Within OFR2, monoclinic strontium tetrasulfide (SrS4) (space group C2/c) is found to have an average DOS within approximately ±0.2 eV of the Fermi level of 0.506 states/eV per atom. tetragonal PtRh3 (space group P4/mmm) (using the PtAu3 cell parameters) was studied in PBEsol+SOC, where its average DOS within approximately ±0.2 eV of the Fermi level equals 1.940 states/eV per atom and its Fermi-surface average of v_F equals 2.786 10⁵ m/s. Within r2SCAN, orthorhombic nickel digermanide (NiGe2) (space group Pnnm) is found to have an average DOS within approximately ±0.2 eV of the Fermi level of 0.352 states/eV per atom. cubic Y3Mg (space group Pm-3m) (using the Y3Al cell parameters) was studied in LDA, where its average DOS within approximately ±0.2 eV of the Fermi level equals 1.369 states/eV per atom and its Fermi-surface average of v_F equals 2.562 10⁵ m/s. AlRuGa (space group Cmcm) (on the lattice of MgRuGa) was studied in r²SCAN+SOC (remark: doubtful: the average over energy may be far from the value at the Fermi level itself, and can even change the other way), where its average DOS within approximately ±0.2 eV of the Fermi level equals 0.276 states/eV per atom. tetragonal Sc3Ru2Al (space group P4/mmm) was studied in PBEsol, where its average DOS within approximately ±0.2 eV of the Fermi level equals 0.503 states/eV per atom, its G_H equals 60.31 GPa, its polycrystalline Young's modulus (Hill) equals 154.9 GPa, its elastic constant C11 equals 222.4 GPa, its elastic constant C12 equals 75.22 GPa and its elastic constant C13 equals 84.51 GPa. C54 titanium digermanide (space group Fddd) (ε_biax = -1% in the (001) plane) was studied in r²SCAN+SOC, where its average DOS within approximately ±0.2 eV of the Fermi level equals 0.338 states/eV per atom, its energy relative to the unstrained structure equals 2.268 meV per atom and its average in-plane stress (tensile positive) equals -2.313 GPa. SrIr2In2 (space group I4/mmm) was studied in r2SCAN, where its average DOS within approximately ±0.2 eV of the Fermi level equals 0.430 states/eV per atom, its G_H equals 33.44 GPa, its polycrystalline Young's modulus (Hill) equals 90.91 GPa, its elastic constant C11 equals 151.8 GPa, its elastic constant C12 equals 63.12 GPa and its elastic constant C13 equals 95.05 GPa. D019 Ni3In (-2.4% uniaxial deformation along [1-100]) was studied in HISS (remark: doubtful: the cell isn't fully relaxed), where its average DOS within approximately ±0.2 eV of the Fermi level equals 0.244 states/eV per atom, its DOS spin polarization near E_F equals -4.96 %, its highest spin moment of any atom equals 1.003 Bohr magnetons, its energy relative to the unstrained structure equals -2.754 meV per atom and its applied uniaxial stress (σ > 0 for tension) equals 2.348 GPa. Within r²SCAN+D3(BJ)-ATM, tetragonal Ca2RhAgN (space group P4/mmm) is found to have an average DOS within approximately ±0.2 eV of the Fermi level of 0.401 states/eV per atom. orthorhombic Y2TiIn2 (space group Immm) was studied in PBEsol (remark: doubtful: two programs disagree under PBEsol), where its average DOS within approximately ±0.2 eV of the Fermi level equals 0.933 states/eV per atom and its highest spin moment of any atom equals 0.944 Bohr magnetons. tetragonal Sr2Ni3P4 (space group P-4m2) was studied in OFR2, where its average DOS within approximately ±0.2 eV of the Fermi level equals 0.519 states/eV per atom. tetragonal LaHf2In3 (space group P4/mmm) was studied in PBEsol, where its average DOS within approximately ±0.2 eV of the Fermi level equals 0.794 states/eV per atom. CaScRh2 (space group P4/mmm) (on the lattice of CaYRh2) was studied in r2SCAN (remark: doubtful), where its average DOS within approximately ±0.2 eV of the Fermi level equals 0.432 states/eV per atom and its Fermi-surface average of v_F equals 5.899 10⁵ m/s. rhombohedral Pd5Pb (space group R32) was studied in LDA (VWN), where its average DOS within approximately ±0.2 eV of the Fermi level equals 0.717 states/eV per atom. orthorhombic TiVSi2 (space group Immm) was studied in OFR2, where its average DOS within approximately ±0.2 eV of the Fermi level equals 0.589 states/eV per atom and its Fermi-surface average of v_F equals 4.352 10⁵ m/s. Within r2SCAN, Sn3AuN (space group Pm-3m) (remark: doubtful) is found to have an average DOS within approximately ±0.2 eV of the Fermi level of 0.676 states/eV per atom. Within PBEsol, NbW2Mo5 (space group I4/mmm) is found to have an average DOS within approximately ±0.2 eV of the Fermi level of 0.526 states/eV per atom, a G_H of 116.2 GPa, a polycrystalline Young's modulus (Hill) of 306.3 GPa, an elastic constant C11 of 484.3 GPa, an elastic constant C12 of 175.8 GPa and an elastic constant C13 of 177.9 GPa. Within HSE06, rock-salt hafnium(III) nitride (space group Fm-3m) (ε_biax = -1% in the (111) plane) is found to have an average DOS within approximately ±0.2 eV of the Fermi level of 0.257 states/eV per atom, a Fermi-surface average of v_F of 12.43 10⁵ m/s, an energy relative to the unstrained structure of 2.925 meV per atom and an average in-plane stress (tensile positive) of -4.417 GPa. tetragonal HfCoGe2 (space group P4/nmm) was studied in LDA, where its average DOS within approximately ±0.2 eV of the Fermi level equals 0.522 states/eV per atom. Within mBEEF, rhombohedral Sn3Si4C3 (space group R3m) is found to have an average DOS within approximately ±0.2 eV of the Fermi level of 0.145 states/eV per atom. Within HSEsol, tetragonal Nb6VZn (space group I4/mmm) is found to have an average DOS within approximately ±0.2 eV of the Fermi level of 0.929 states/eV per atom. rhombohedral perovskite LaCuO3 (ε_biax = -1.5% in the (10-10) plane) was studied in AM05+U, where its average DOS within approximately ±0.2 eV of the Fermi level equals 0.293 states/eV per atom. MoRu2Ni2 (space group I4mm) (+4.5% shear strain between [001] and [110]) was studied in WC, where its average DOS within approximately ±0.2 eV of the Fermi level equals 1.188 states/eV per atom. Within AM05, tetragonal PtNiAl2 (space group I-4m2) is found to have an average DOS within approximately ±0.2 eV of the Fermi level of 0.244 states/eV per atom and a Fermi-surface average of v_F of 7.603 10⁵ m/s. orthorhombic GePb3C3Sn (space group Pmm2) was studied in rVV10, where its average DOS within approximately ±0.2 eV of the Fermi level equals 0.248 states/eV per atom, its G_H equals 25.90 GPa, its polycrystalline Young's modulus (Hill) equals 68.31 GPa and its VRH Poisson's ratio equals 0.319. tetragonal ScGeS (space group P4/nmm) was studied in LDA (VWN), where its average DOS within approximately ±0.2 eV of the Fermi level equals 0.328 states/eV per atom. CaLaAuCu (space group P3m1) was studied in HSE06, where its average DOS within approximately ±0.2 eV of the Fermi level equals 0.698 states/eV per atom and its Fermi-surface average of v_F equals 3.803 10⁵ m/s. Within LDA, tetragonal TaVIr2 (space group I-4m2) (using the TaCoIr2 cell parameters) is found to have an average DOS within approximately ±0.2 eV of the Fermi level of 0.895 states/eV per atom and a Fermi-surface average of v_F of 3.498 10⁵ m/s. Within PBEsol+SOC, hexagonal Li3Ru (space group P63/mmc) is found to have an average DOS within approximately ±0.2 eV of the Fermi level of 0.895 states/eV per atom, a highest spin moment of any atom of 0.668 Bohr magnetons and a maximum on-site orbital magnetic moment (absolute value) of 0.119 Bohr magnetons. Within MS-B86bl, hexagonal MgY2B6 (space group P6/mmm) is found to have an average DOS within approximately ±0.2 eV of the Fermi level of 0.323 states/eV per atom. tetragonal SrAg2SnSi (space group I4mm) was studied in r2SCAN, where its average DOS within approximately ±0.2 eV of the Fermi level equals 0.309 states/eV per atom, its G_H equals 32.20 GPa, its polycrystalline Young's modulus (Hill) equals 83.17 GPa, its elastic constant C11 equals 115.0 GPa, its elastic constant C12 equals 25.37 GPa and its elastic constant C13 equals 53.43 GPa.